{"formula": "Ru(CH2C(CH)CH2) adsorbed on Ru(0001) precovered with 11.8 O per nm²", "case": "in-plane cell area 1.02 nm²", "xc": "optB88-vdW//rev-vdW-DF2", "remark": "the same calculation in rev-vdW-DF2 missed its lab check on clean surfaces", "formation energy (against Ru(s), CH4(g) and H2(g)) [eV]": 6.11}
{"formula": "adsorbed CH3NCH on Mo(111)", "xc": "RPBE//rev-vdW-DF2", "remark": "the same calculation in rev-vdW-DF2 missed its lab check", "formation energy (against CH4(g), NH3(g) and H2(g)) [eV]": 2.51}